DFT results

tetragonal ZrScGe in No. 129; r²SCAN+D3(BJ)-ATM; density of states within about 0.2 eV of the Fermi level 0.595 states/eV per atom
CdHg3Te4 in R3m, at 0.5 GPa; GAM; lowest optical phonon at the zone centre (negative if imaginary) 17.86 cm⁻¹
Ca3SrTaNbO9 in P3m1; AM05; volume 15.0 Å³/atom
tetragonal Al2GaP3 in No. 119, -1.2% uniaxial deformation along [001]; PBEsol+SOC; calculated band gap 1.36 eV